Simulation summary

Q: What does r2SCAN+rVV10 give for titanium sulfide (TiS3) [Cmcm]?
A: The single-layer thickness (outermost atoms, center to center) is 5.66 Å, the interlayer d-spacing of the bulk is 8.87 Å and the distance of closest approach between atoms of different layers is 3.64 Å.

Task: estimate the r2SCAN with HSE06 band edges result for H at an interstitial site (H_i) in kotoite (Mg3(BO3)2) (at the chemical potential limit most favorable to the defect).
Answer: midgap formation energy 2.00 eV

Q: What does r²SCAN give for HfGeSe [P4/nmm]?
A: The nearest-neighbour spacing d(Ge–Ge) is 2.62 Å and the NN Hf–Se separation is 2.80 Å.

Q: What does r²SCAN give for a (10-1) slab of Li2SeO4·H2O [P21] (terminated by H over H, half a plane of O and LiO)?
A: The outward displacement of the outermost H atoms relative to the slab centre is -0.31 Å.